DFT results

## one NH3 molecule on freestanding h-BN monolayer with a 13-atom hole formed by removing the three rings about one B, its 9 dangling-bond rim atoms each capped by one H, at the maximum of the minimum-energy path through the sheet
r2SCAN+rVV10 results
l_max of the N-H bonds in the molecule: 1.017 Å
pore expansion (mean in-plane displacement of the nearest atoms away from the guest): -0.01 Å
maximum displacement d_max of any atom in the sheet: 0.85 Å
energy cost of deforming the sheet: 0.02 eV
total spin magnetic moment: 0.00 Bohr magnetons